crystal & symmetry & functional & compression modulus [GPa] \\
\hline
HfAgZn₂ & Fm3̄m & PBEsol+SOC & 123 \\
Mo2Zr2S5Te3 & P3m1 & rVV10 & 42 \\